Simulation summary

| Formula | System | Theory | Remark | Result |
|---|---|---|---|---|
| Mo (110), bare | MoCl5 adsorbed on a full inhibitor layer of aniline (bound by aniline → C6H6N* + ½ H2; 2.6 per nm²), 1.54 nm² periodic slab model | transition-state theory on r2SCAN+rVV10 | not checked against measurements; each molecule is taken to wait as the bound ion; the adsorbed precursor is ionized, so this holds only at about one per cell; with estimated vibrations | Arrhenius activation energy E$_a$,des for desorption of the intact molecule, T = 400 °C 2.18 eV; log10 of the pre-exponential for desorption of the adsorbed molecule without reaction, in s⁻¹, at 400 °C 16.8; decadic logarithm of the molecular desorption rate constant in s⁻¹ at 250 °C -4.1; decadic logarithm of the molecular desorption rate constant in s⁻¹ at 400 °C 0.6; decadic logarithm of the molecular desorption rate constant in s⁻¹ at 550 °C 3.5 |
| Si adatom on Mo/Si-terminated A15 Mo3Si(100) | most stable bulk-truncated termination | r²SCAN | not checked against measurements | Vineyard attempt frequency (along the faster of two perpendicular surface axes) 1.9 THz; magnitude of the saddle's imaginary frequency (along the faster of two perpendicular surface axes) 2.2 THz |
| 4H-silicon carbide | $\mathrm{Fe_{Si}}$ defect, 4H polytype, charge -2, spin 2, on the hexagonal site of Si, about Cs symmetry, nucleus: Si with 4 C at 1.82 to 1.91 Å, 3.07 Å from the atom with the most spin, mean of 3 alike | DD-PBE0 on HSE06 geometries | sensitive to the k-mesh | Voronoi atomic spin population ρ 0.024 electrons |
| the reaction HN(CH3)2* → N(CH3)2* + H* on Si-terminated TaSi2(10-12) | - | harmonic transition-state theory on rev-vdW-DF2 | this method missed its lab check on barriers | log10 of the forward rate constant in s⁻¹ at 200 °C 4.7; log10 of the forward rate constant in s⁻¹ at 300 °C 6.1; log10 of the forward rate constant in s⁻¹ at 400 °C 7.1; log10 of the reverse rate coefficient in s⁻¹ per surface site at 300 °C, for unit coverages of the reacting species 2.1; reactive sticking coefficient at 300 °C (log10) -1.0 |